Simulation summary

RPBE on rescaled rev-vdW-DF2 geometries gives phosphorus incorporated at one Al lattice site 5.8 Å beneath the RuAl(100) surface (Al-terminated) (remark: the same calculation in rev-vdW-DF2 missed its lab check on pure metals) a substitution energy (P taken from gaseous PH3 minus 3/2 H2, Al returned to solid Al) of 0.09 eV.